Computed values

Na2Bi2S3Se in Imm2, [010] axis strained by -3.6%, remaining dimensions unchanged by PBE → energy relative to the unstrained structure 14.60 meV per atom, uniaxial stress σ (positive in tension) -5.498 GPa